When F on Si's site in diamond cubic Si (Fd-3m) (neutral, 1 unpaired electron, F relaxed off the site, like an interstitial beside a vacancy) is calculated with PBEsol (partly with r²SCAN force constants) + T-matrix and Boltzmann transport (remark: the same calculation in r2SCAN missed its lab check; leaves out scattering by the defect's spin or reorientation; rough, as its spin state depends on the k-points; rough, as an atom is too loosely held to be harmonic), the threshold defect concentration (lowering the lattice thermal conductivity at 300 K by 10%) is 8.6e+17 cm⁻³ and the threshold defect concentration (lowering the lattice thermal conductivity at 300 K by 50%) is 2.3e+19 cm⁻³.

When the P interstitial in 4H-carborundum (P6_3mc) (4H polytype, +3 charge state, free-carrier scattering neglected, directionally averaged) is calculated with HSE06 (partly with r²SCAN force constants) + T-matrix and Boltzmann transport (remark: the same calculation in r2SCAN missed its lab check on dopants that give free carriers; the defect's scattering is probably a little low; from a small supercell, whose images affect the defect strongly), the threshold defect concentration (lowering the lattice thermal conductivity at 300 K by 10%) is 7.5e+18 cm⁻³ and the threshold defect concentration (lowering the lattice thermal conductivity at 300 K by 50%) is 1.5e+20 cm⁻³.

We ran PBEsol (partly with r²SCAN force constants) + T-matrix and Boltzmann transport on C at the Si position in zinc blende Ge0.5Si0.5 (F-43m) (ordered model, charge q = 0) (remark: the same calculation in r2SCAN missed its lab check; the real, disordered material conducts heat much less well) and found that its threshold defect concentration (lowering the lattice thermal conductivity at 300 K by 10%) is 2e+19 cm⁻³ and its threshold defect concentration (lowering the lattice thermal conductivity at 300 K by 50%) is 4.1e+20 cm⁻³.

We ran HSE06 (partly with r²SCAN force constants) + T-matrix and Boltzmann transport on Si at the P position in cubic indium monophosphide (F-43m) (q = -1, without phonon-carrier scattering) (remark: the same calculation in r2SCAN missed its lab check on dopants that give free carriers; the defect's scattering is probably a little low; the change in the bonds probably reaches beyond the atoms calculated) and found that its threshold defect concentration (lowering the lattice thermal conductivity at 300 K by 10%) is 3.4e+19 cm⁻³ and its threshold defect concentration (lowering the lattice thermal conductivity at 300 K by 50%) is 5.6e+20 cm⁻³.

We ran r²SCAN + T-matrix and Boltzmann transport on the O interstitial in zinc blende gallium monoarsenide (q = -2, without phonon-carrier scattering) (remark: this method missed its lab check on dopants that give free carriers; the defect's scattering is probably a little low) and found that its threshold defect concentration (lowering the lattice thermal conductivity at 300 K by 10%) is 8.9e+18 cm⁻³ and its threshold defect concentration (lowering the lattice thermal conductivity at 300 K by 50%) is 1.2e+20 cm⁻³.

When a substitutional Na dopant in diamond (carbon) (defect charge +1, spin moment 2 μB, phonon-electron scattering not included) is calculated with PBEsol (partly with r²SCAN force constants) + T-matrix and Boltzmann transport (remark: the same calculation in r2SCAN missed its lab check on dopants that give free carriers; leaves out scattering by the defect's spin or reorientation; rough, as its spin state depends on the k-points; sensitive to a small gap between the defect's levels), the threshold defect concentration (lowering the lattice thermal conductivity at 300 K by 10%) is 1.4e+18 cm⁻³ and the threshold defect concentration (lowering the lattice thermal conductivity at 300 K by 50%) is 2.2e+19 cm⁻³.

We ran PBEsol (partly with r²SCAN force constants) + T-matrix and Boltzmann transport on Sn at the B position in c-boron monophosphide (q = +1, without phonon-carrier scattering) (remark: the same calculation in r2SCAN missed its lab check on dopants that give free carriers; from a small supercell, whose images affect the defect strongly) and found that its threshold defect concentration (lowering the lattice thermal conductivity at 300 K by 10%) is 1.1e+18 cm⁻³ and its threshold defect concentration (lowering the lattice thermal conductivity at 300 K by 50%) is 2.7e+19 cm⁻³.

When Li at the Ga position in rhombohedral IGZO (R3m) (ordered cell, q = -2, no phonon-electron scattering, isotropic average) is calculated with PBEsol (partly with r²SCAN force constants) + T-matrix and Boltzmann transport (remark: the same calculation in r2SCAN missed its lab check on dopants that give free carriers; the defect's scattering is probably a little low; the real, disordered material conducts heat much less well), the threshold defect concentration (lowering the lattice thermal conductivity at 300 K by 10%) is 6.2e+19 cm⁻³.

We ran HSE06 (partly with r²SCAN force constants) + T-matrix and Boltzmann transport on the O vacancy in monoclinic gallium sesquioxide (threefold-coordinated O site with two tetrahedral Ga neighbors, neutral charge state, directionally averaged) (remark: the same calculation in r2SCAN missed its lab check; a lower structure may have been missed; this charge state may not be the stable one) and found that its threshold defect concentration (lowering the lattice thermal conductivity at 300 K by 10%) is 1.1e+20 cm⁻³.

When P at the N position in hexagonal gallium mononitride (uncharged defects, mean over crystal directions) is calculated with PBEsol (partly with r²SCAN force constants) + T-matrix and Boltzmann transport (remark: the same calculation in r2SCAN missed its lab check), the threshold defect concentration (lowering the lattice thermal conductivity at 300 K by 10%) is 1.6e+19 cm⁻³ and the threshold defect concentration (lowering the lattice thermal conductivity at 300 K by 50%) is 2.9e+20 cm⁻³.

When Ca on Si's site in beta-Si3N4 (P63/m) (charge -2, no free-carrier scattering, averaged over directions) is calculated with r²SCAN + T-matrix and Boltzmann transport (remark: this method missed its lab check on dopants that give free carriers; the defect's scattering is probably a little low; this method makes the pure crystal's conductivity far too high; a defect's relative effect may be much too large), the threshold defect concentration (lowering the lattice thermal conductivity at 300 K by 10%) is 1.8e+18 cm⁻³ and the threshold defect concentration (lowering the lattice thermal conductivity at 300 K by 50%) is 2.5e+19 cm⁻³.

When O on N's site in BN (F-43m) (charge +1, no free-carrier scattering) is calculated with r²SCAN + T-matrix and Boltzmann transport (remark: this method missed its lab check on dopants that give free carriers; the defect's scattering is probably a little low), the threshold defect concentration (lowering the lattice thermal conductivity at 300 K by 10%) is 3.4e+19 cm⁻³ and the threshold defect concentration (lowering the lattice thermal conductivity at 300 K by 50%) is 7.1e+20 cm⁻³.

When As at the O position in alpha-aluminum(III) oxide (As shifted off its lattice site (interstitial-like, adjacent vacancy), net defect charge +5, no phonon scattering by carriers, direction-averaged) is calculated with PBEsol (partly with r²SCAN force constants) + T-matrix and Boltzmann transport (remark: the same calculation in r2SCAN missed its lab check on dopants that give free carriers; the defect's scattering is probably a little low; rough, as an atom is too loosely held to be harmonic), the threshold defect concentration (lowering the lattice thermal conductivity at 300 K by 10%) is 7.9e+18 cm⁻³ and the threshold defect concentration (lowering the lattice thermal conductivity at 300 K by 50%) is 1.1e+20 cm⁻³.

We ran r²SCAN + T-matrix and Boltzmann transport on C at the Al position in cubic aluminium arsenide (q = -1, without phonon-carrier scattering) (remark: this method missed its lab check on dopants that give free carriers; the defect's scattering is probably a little low) and found that its threshold defect concentration (lowering the lattice thermal conductivity at 300 K by 10%) is 4.6e+18 cm⁻³ and its threshold defect concentration (lowering the lattice thermal conductivity at 300 K by 50%) is 6e+19 cm⁻³.

We ran r²SCAN + T-matrix and Boltzmann transport on Mo at the In position in c-diindium trioxide (indium site of C2 point symmetry, charge q = +3, scattering from mobile carriers omitted) (remark: this method missed its lab check on dopants that give free carriers; the defect's scattering is probably a little low) and found that its threshold defect concentration (lowering the lattice thermal conductivity at 300 K by 10%) is 4.3e+19 cm⁻³ and its threshold defect concentration (lowering the lattice thermal conductivity at 300 K by 50%) is 8.4e+20 cm⁻³.

When As at the N position in w-aluminium nitride (uncharged defects, mean over crystal directions) is calculated with PBEsol (partly with r²SCAN force constants) + T-matrix and Boltzmann transport (remark: the same calculation in r2SCAN missed its lab check), the threshold defect concentration (lowering the lattice thermal conductivity at 300 K by 10%) is 2.7e+18 cm⁻³ and the threshold defect concentration (lowering the lattice thermal conductivity at 300 K by 50%) is 5.1e+19 cm⁻³.

We ran r²SCAN + T-matrix and Boltzmann transport on interstitial Cu in zinc-blende GaP (F-43m) (charge +1, no free-carrier scattering) (remark: this method missed its lab check on dopants that give free carriers; the defect's scattering is probably a little low; may not be converged in the phonon mesh) and found that its threshold defect concentration (lowering the lattice thermal conductivity at 300 K by 10%) is 7.1e+17 cm⁻³ and its threshold defect concentration (lowering the lattice thermal conductivity at 300 K by 50%) is 2.9e+19 cm⁻³.

When H on O's site in monoclinic HfO2 (P21/c) (threefold O site, charge -1, H relaxed off the site, no free-carrier scattering, averaged over directions) is calculated with PBEsol (partly with r²SCAN force constants) + T-matrix and Boltzmann transport (remark: the same calculation in r2SCAN missed its lab check on dopants that give free carriers; the defect's scattering is probably a little low; the change in the bonds probably reaches beyond the atoms calculated; the host's anharmonic force constants fit less well than usual; rough, as an atom is too loosely held to be harmonic), the threshold defect concentration (lowering the lattice thermal conductivity at 300 K by 10%) is 3.2e+19 cm⁻³ and the threshold defect concentration (lowering the lattice thermal conductivity at 300 K by 50%) is 5.3e+20 cm⁻³.

When Ge at the Mg position in periclase (magnesium monoxide) (neutral charge state) is calculated with r²SCAN + T-matrix and Boltzmann transport (remark: this method missed its lab check), the threshold defect concentration (lowering the lattice thermal conductivity at 300 K by 10%) is 2.9e+19 cm⁻³ and the threshold defect concentration (lowering the lattice thermal conductivity at 300 K by 50%) is 4.7e+20 cm⁻³.

We ran PBEsol (partly with r²SCAN force constants) + T-matrix and Boltzmann transport on Mg at the Zr position in monoclinic zirconium(IV) oxide (-2 charge state, excluding phonon scattering by free carriers, isotropic average) (remark: the same calculation in r2SCAN missed its lab check on dopants that give free carriers; the defect's scattering is probably a little low; the host's anharmonic force constants fit less well than usual) and found that its threshold defect concentration (lowering the lattice thermal conductivity at 300 K by 10%) is 6.6e+19 cm⁻³ and its threshold defect concentration (lowering the lattice thermal conductivity at 300 K by 50%) is 1e+21 cm⁻³.

When Pb on Ge's site in diamond-cubic Ge (Fd-3m) (neutral) is calculated with r²SCAN + T-matrix and Boltzmann transport (remark: this method missed its lab check), the threshold defect concentration (lowering the lattice thermal conductivity at 300 K by 10%) is 7.4e+18 cm⁻³ and the threshold defect concentration (lowering the lattice thermal conductivity at 300 K by 50%) is 1.8e+20 cm⁻³.

We ran r²SCAN + T-matrix and Boltzmann transport on Be at the Zn position in zincite (zinc monoxide) (uncharged defects, mean over crystal directions) (remark: this method missed its lab check) and found that its threshold defect concentration (lowering the lattice thermal conductivity at 300 K by 10%) is 4.3e+19 cm⁻³ and its threshold defect concentration (lowering the lattice thermal conductivity at 300 K by 50%) is 5.2e+20 cm⁻³.

When S at the O position in bromellite (beryllium monoxide) (uncharged defects, mean over crystal directions) is calculated with r²SCAN + T-matrix and Boltzmann transport (remark: this method missed its lab check), the threshold defect concentration (lowering the lattice thermal conductivity at 300 K by 10%) is 1.3e+19 cm⁻³ and the threshold defect concentration (lowering the lattice thermal conductivity at 300 K by 50%) is 1.7e+20 cm⁻³.

When B at the Sn position in tetragonal rutile tin(IV) oxide (B shifted off its lattice site (interstitial-like, adjacent vacancy), net defect charge -1, no phonon scattering by carriers, direction-averaged) is calculated with HSE06 (partly with r²SCAN force constants) + T-matrix and Boltzmann transport (remark: the same calculation in r2SCAN missed its lab check on dopants that give free carriers; the defect's scattering is probably a little low), the threshold defect concentration (lowering the lattice thermal conductivity at 300 K by 10%) is 1.1e+19 cm⁻³ and the threshold defect concentration (lowering the lattice thermal conductivity at 300 K by 50%) is 1.5e+20 cm⁻³.